Crystal & System & Theory & Bond distance of the new N-Ga bond in the product state [Å] & Bond distance of the new H-Sb bond in the product state [Å] \\
\hline
clean (110) surface of GaSb & reaction NH3(g) → NH2* + H* (dissociative adsorption; NH2 goes to the Ga atom and H to the Sb atom) at two bonded surface atoms (bare Ga and bare Sb), 1.58 nm² supercell & r²SCAN+rVV10 & 1.83 & 1.75 \\